Calculated properties

## monoclinic hafnium oxide (space group P21/c), Cu on the Hf site (Cu_Hf), -2 charge state, spin 1/2, Cu relaxed off-center
r²SCAN results
copper–oxygen separation for the 4th closest O in the combined coordination environment of Cu and its unrelaxed site: 2.10 Å
Cu–O bond-stretching force constant (4th closest O atom among the neighbours of Cu and of its original site): 1.2 eV/Å²
copper–oxygen separation for the 5th closest O in the combined coordination environment of Cu and its unrelaxed site: 2.76 Å
Cu–O bond-stretching force constant (5th closest O atom among the neighbours of Cu and of its original site): -0.9 eV/Å²
copper–oxygen separation for the 6th closest O in the combined coordination environment of Cu and its unrelaxed site: 2.81 Å
Cu–O bond-stretching force constant (6th closest O atom among the neighbours of Cu and of its original site): -0.9 eV/Å²

## TiN(111), with a full layer of NH in the places of the next N, F atom (in F3Ti; bonded to Ti; one of 3 alike) of the adsorbed product of the step N-H* + TiF4 → N-TiF3* + HF, coverage 1.08 per nm²
r2SCAN ΔSCF on r2SCAN+rVV10 geometries results
remark: not checked against measurements; an idealized termination; the product may have lower forms
F 1s binding energy shift relative to F bonded to Ti in gas-phase TiF4 (work function of the adsorbate-free surface added): -5.02 eV
F 1s BE shift, initial-state part (adsorbate-free surface WF added, reference: F bonded to Ti in gas-phase TiF4): -2.62 eV
electronic relaxation part of the work-function-corrected fluorine 1s XPS shift vs. F attached to Ti in TiF4 vapour (Φ of the adsorbate-free surface added): -2.40 eV

## short-circuited TiN(111)/HfO2(001)/TiN(111) capacitor with a polar Pca2_1 film and Ti-terminated electrodes, 8 cation planes thick, rock-salt TiN strained to fit the film, abrupt single-domain model, polarization counted from cubic fluorite, with 1 O removed for each outermost cation at its top interface, at the top electrode
spin-polarized r2SCAN+rVV10 on geometries relaxed without spin results
remark: the same calculation in r2SCAN+rVV10 missed its lab check; electrons in the film probably pin an interface's barrier; includes any change in the interface's bonding
n-type SBH difference between polarization states (away from minus toward the electrode): 1.11 eV

## HfO2:Sr,W (6.25 and 6.25 cat%, respectively) in the monoclinic P21/c phase, fully relaxed, single Hf28Sr2W2O64 SQS
r²SCAN results
remark: not checked against measurements
mean high-frequency relative permittivity: 4.65

## elementary step cyclo[CCH2CH2CHCHCH2CH2CH]* → cyclo[CCH2CH2CHCHCH2CHCH]* + H* on the Rh(100) surface
rev-vdW-DF2 results
remark: this method missed its lab check
activation energy from the adsorbed reactant: 0.08 eV

## amorphous MgSiO3, reaction Mg-O + H2 → Mg-H + H-O of one molecule with one Mg-O bond, at one 1.99 Å bond picked as typical, with the attacked Mg bonded to 5 O, and the leaving O to 1 Si and 2 Mg at angles of 121° and 145° to the bond
transition-state theory on r2SCAN+rVV10 results
remark: not checked against measurements; a learned potential made the glass; other bonds change too; may be several orders of magnitude too high; the search is unsure in glasses with a metal; the attacked bond doesn't fully break; a higher saddle may lie on the way; no tunnelling or back reaction
log10 of the first-order rate constant in s⁻¹ at 25 °C for a molecule adjacent to the bond: -17.8
log₁₀ of the pseudo-first-order rate constant per bond in s⁻¹, in equilibrium with gas at 1 bar and 25 °C: -29.0

## monoclinic ZrO2 (space group P21/c), F on O's site next to Ti on Zr's site, charge +1, on the O site with 3 Zr at 2.05 to 2.16 Å
r²SCAN results
remark: such values missed their lab check
O 1s EB(defective) − EB(pristine) in the initial-state picture for an atom 2.0 Å from the defect centre: 0.31 eV
O 1s EB(defective) − EB(pristine) in the initial-state picture for an atom 2.1 Å from the defect centre: 0.58 eV
O 1s EB(defective) − EB(pristine) in the initial-state picture for an atom 2.2 Å from the defect centre: 0.24 eV
O 1s EB(defective) − EB(pristine) in the initial-state picture for an atom 2.4 Å from the defect centre: 0.05 eV
O 1s EB(defective) − EB(pristine) in the initial-state picture for an atom 2.9 Å from the defect centre: 0.47 eV
O 1s EB(defective) − EB(pristine) in the initial-state picture for an atom 3.0 Å from the defect centre: 0.27 eV

## polar orthorhombic (Pca21) HfO2 with Al on 12.5% of the cation sites and compensating vacancies on 3.12% of the O sites, (001) film at 0% biaxial strain, one quasi-random Hf28Al4O62 cell, uniform polarization reversal with the polar and spacer layers swapping roles
r²SCAN results
remark: not checked against measurements; a more distorted form of the stress-free polar phase is lower
ferroelectric switching energy barrier: 13.4 meV per formula unit
total energy change on polarization reversal with the dopant configuration frozen: -19.4 meV per formula unit
half the switched polarization along c: 27.9 μC/cm2

## platinum atom replacing sulfur in a free-standing 1T-SnS2 monolayer
dielectric-dependent range-separated hybrid r2SCAN results
remark: such values missed their lab check
transition level (2+/0) above Ev: 1.15 eV
transition level (2+/0) below Ec: 2.43 eV
ε(+2/0) − E_vac: -6.87 eV

## cubic boron nitride, Mg–C complex (Mg_B–C_B), charge state -2
r²SCAN results
Bader charge on a single N atom at 3.0 Å from the defect centre: -2.22 e
Bader charge on a single B atom at 3.0 Å from the defect centre: 2.20 e
Bader charge on a single N atom at 3.5 Å from the defect centre: -2.23 e
Bader charge on a single N atom at 4.7 Å from the defect centre: -2.16 e

## single Si atom on free-standing 1L h-BN with a four-atom vacancy of one B plus its three first neighbours, at the penetration transition state
r2SCAN+rVV10 results
remark: bonds of the sheet break open
guest harmonic frequency ω (highest mode, sheet held rigid): 422 cm-1
harmonic frequency of the adsorbate's 2nd highest mode (frozen substrate): 255 cm-1

## hydroxylated wurtzite ZnO(0001) surface with 5.6 OH per nm² in bridge sites, surface O atom (bonded to H and Zn, and to Hf of the adsorbate; donating an H bond to O; 0.5 Å above the adsorbate-free surface's top heavy atom; one of 2 alike) beside intact adsorbed Hf(NMe2)4, adsorbed at an areal density of 0.92/nm²
r2SCAN ΔSCF on r2SCAN+rVV10 geometries results
remark: its lab check passed, but had no case like this; the slab has an unscreened polarization field; the slab's own field lowers the top's lines by roughly 0.2 eV against the substrate's; a bond of the surface opens
BE(O 1s) relative to E_vac of the surface prior to adsorption (single-line experimental calibration): 533.98 eV
EB(O 1s) − EB(substrate O 1s): 0.71 eV
O 1s initial-state shift vs. the substrate line: -0.19 eV

## SiH3Cl* dissociation to SiH2Cl* + H* on the (100) face of Ni-terminated δ-Ni2Si, axes chosen so that b < a < c, carrying 5.7 Cl per nm², simulation cell of 1.05 nm² in the surface plane
r2SCAN+rVV10//rev-vdW-DF2 results
remark: the same calculation in rev-vdW-DF2 missed its lab check on clean surfaces' barriers; the layer rearranges into a higher form than its reference, and a lower one may exist; the barrier may be too high, as the path starts above the reactants' lowest state
activation energy from the adsorbed reactant: 0.39 eV

## amorphous In-Ga-O with In:Ga = 1:2, O atom (of a hydroxyl; neighbours Ga at 1.96 Å (which has 5 O), In at 2.23 Å (6 O); H at 0.971 Å; 0.97 Å from the defect) at interstitial H (charge +1; as a hydroxyl; nearest metals Ga at 2.5 Å, Ga at 2.7 Å, Ga at 2.7 Å, In at 2.7 Å and Ga at 3.3 Å)
r²SCAN results
remark: such values missed their lab check; a learned potential made the glass; the sign means little, as η is near 1
¹⁷O quadrupolar coupling constant C_Q: -6.91 MHz
asymmetry ηQ of the quadrupole coupling tensor: 0.96

## clean GaN(10-10) surface, recoil ejection of Ga from the surface, Ga bound to the surface by 3 Ga-N bonds and 0.26 Å lower than the top atom of the slab, kicked 25° off the outward normal along a random unobstructed azimuth, 0.99 nm² lateral cell, 0 K
r2SCAN+rVV10 on r2SCAN geometries results
remark: not checked against measurements
energy to remove a neutral Ga atom to infinity without relaxation: 9.19 eV

## Cl diffusion along the coincidence interface of Ir(111) with bcc Ta(110), 6:5 surface unit cells, twist angle 19.5°, in-plane strain in Ta of 0.8% and -1.3%
r²SCAN results
remark: this method missed its lab check; an idealized interface; metastable, as the host can rebuild around the defect
Em of the substitutional Cl–Ir vacancy pair along [-101]: 2.87 eV
Em of the substitutional Cl–Ir vacancy pair along [1-21]: 3.15 eV

## initially bare Al(110), then modified (added Br: 6.7 per nm²), recoil ejection of Al from the surface, kick along the outward normal to the Al atom, which has 7 Al-Al and 2 Al-Br bonds to the surface and lies 2.24 Å below the highest atom, 0.90 nm² cell at 0 K, one trajectory after a recoil of 9.541 eV, the departing fragment being the kicked atoms with any ligands that hung on them, less any that have broken away
r2SCAN molecular dynamics results
rise of the departing fragment at 239.16 fs: 3.55 Å
rise of the departing fragment at 256.16 fs: 4.00 Å

## α-Al2O3 (space group R-3c), Hf on Al's site next to Si on Al's site, charge +1, spin 1/2, about C3 symmetry, nucleus: Hf with 6 O at 2.04 to 2.07 Å, part of the defect, 2.7 Å from the atom with the most spin
DD-PBE0 on HSE06 geometries results
remark: this charge is never the stable one; the isotropic part lacks core polarization
isotropic hyperfine coupling constant of ¹⁷⁷Hf: -0.18 MHz
dipolar ¹⁷⁷Hf hyperfine coupling constant T (A∥ = a_iso + 2T): 4.15 MHz

## Al(CH3)3Cl* + Cu* → Al(CH3)2Cl* + Cu(CH3)* step on Al/Cu-terminated θ-phase CuAl2(101)
harmonic transition-state theory on optB88-vdW//rev-vdW-DF2 results
remark: the same calculation in rev-vdW-DF2 missed its lab check on barriers; the barrier may be too low, as DFT didn't follow the whole path; a lower minimum lies just before the saddle
log10 of the forward rate constant in s⁻¹ at 200 °C, per site at unit coverages: 8.1
log10 of the forward rate constant in s⁻¹ at 300 °C, per site at unit coverages: 8.9
log10 of the forward rate constant in s⁻¹ at 400 °C, per site at unit coverages: 9.4

## a-In–Ga–Zn–O with cation ratio In:Ga:Zn = 10:1:1, O atom (neighbours In at 2.05 Å (which has 5 O), In at 2.09 Å (6 O), In at 2.10 Å (4 O); 2.18 Å from the defect) at an O vacancy (charge +2; the missing O was bonded to 4 In; nearest metals In at 2.2 Å, In at 2.4 Å, In at 2.7 Å, In at 2.8 Å and In at 3.5 Å), 1 eV broadening, energies calibrated against the measured ZnO peak
r2SCAN with a full core hole results
remark: such values missed their lab check; a learned potential made the glass
O K-edge absorption threshold (taken at a cross-section of 0.25 Mb): 530.81 eV
centre of gravity of the oxygen K-edge X-ray absorption spectrum over 528–548 eV: 538.74 eV
O K-edge XAS peak position (1st of 5 peaks): 531.9 eV
hν at the 2nd of 5 O K-edge absorption maxima: 536.5 eV
energy of the 3rd of 5 peaks in the O K-edge XAS spectrum: 538.8 eV
O K-edge XANES peak energy (peak 4 of 5): 543.6 eV

## N on Si's site with added H near the interface of SiO2 on Si(001) (model 2), 3.1 Å into the Si from interface 1
HSE results
remark: one site in one model; not checked against measurements
ΔE_rxn for passivation (ref. molecular H2, EF at Si midgap, neg. = exothermic): -0.87 eV

## nitrogen vacancy near the interface of silicon (001) with Si3N4, 3.7 Å from interface 1 on the amorphous Si3N4 side
HISS results
remark: one site in one model; the same calculation in HSE06 missed its lab check
thermodynamic charge-state transition energy (+1/0) from the top of the silicon valence band: 0.79 eV
thermodynamic charge-state transition energy (0/-1) from the top of the silicon valence band: 0.99 eV

## anatase TiO2 with 3 B for Ti and 1 interstitial B in 16 formula units, lowest arrangement found, stress-free
LDA results
remark: the same calculation in r2SCAN+rVV10 missed its lab check; the rutile cell can't hold a distortion that may lower it; these methods wrongly put other TiO2 phases below rutile
ΔE vs. rutile: 44.2 meV per formula unit

## layer of adsorbed CH3 on Al-terminated D0₂₃-ZrAl3(110), simulation cell of 1.47 nm² in the surface plane
rev-vdW-DF2 results
remark: the surface itself rearranges; at best metastable in rev-vdW-DF2; may be far too high, as forms that rebuild the surface were set aside
Φ at 12.2 adsorbates per nm²: 4.28 eV
average QTAIM (Bader) charge per adsorbate at 12.2 nm⁻²: -0.76 e